Calculated properties

Task: estimate the MACE-MPA-0+D3(BJ) (machine-learned potential) result for Y2Sc2InN5 (I4mm).
Answer: formation energy per atom -1.50 eV atom⁻¹

Task: estimate the MACE-MPA-0 (machine-learned potential) result for rhombohedral C2CrTi (R-3m).
Answer: formation energy per atom -0.47 eV atom⁻¹

Q: What does MACE-MPA-0 (machine-learned potential) give for a sheet of 6R-TaSe2 (R3m) (1 layer) (remark: doubtful: it includes the strain energy of another functional's geometry)?
A: The formation energy per atom is -0.79 eV atom⁻¹.

Task: estimate the r²SCAN result for MgZn3O4 (Cmc21).
Answer: formation energy per atom -1.98 eV atom⁻¹

Q: What does LDA give for monoclinic Al5Ga3P7Sb (Cm) (remark: doubtful: it includes the strain energy of another functional's geometry)?
A: The formation energy per atom is -0.43 eV atom⁻¹.

Task: estimate the MACE-MPA-0 (machine-learned potential) result for a sheet of Ti2Cl3Br3 (R3) (1 layer) (remark: doubtful: it includes the strain energy of another functional's geometry).
Answer: formation energy per atom -1.56 eV atom⁻¹

Task: estimate the PBE+D3(BJ) result for WMoS3Te (Pmn21).
Answer: formation energy per atom -0.75 eV atom⁻¹

Q: What does PET-OMAD-S (machine-learned potential) give for trigonal cadmium germanium nitride (CdGeN2) (P3m1)?
A: The formation energy per atom is 0.20 eV atom⁻¹.